r2SCAN meta-GGA gives La16CuAu23Al7I (P1) a crystal density of 10.16 g/cc, an atomization energy per atom of 4.43 eV/atom and an electronic DOS g(E_F) of 0.591 per eV per atom.

r2SCAN meta-GGA gives Na2TiTaAl4 (P4/mmm) an enthalpy of formation of -0.06 eV/atom.